With rev-vdW-DF2, we obtain for the TaN(10-11) surface reaction Ta(NH2)Cl3* → Ta(NH)Cl3* + H* (ε phase, N-terminated slab) (remark: the saddle is mainly another motion than the bond's breaking; further bonds break past the saddle) a N-H separation at the saddle point for the dissociating bond of 1.06 Å, a magnitude of the TS imaginary frequency with the slab atoms held fixed of 113 1/cm, a net Bader charge of the adsorbate at the transition state of -0.55 e and a zero-point energy correction to the forward activation energy of -0.07 eV.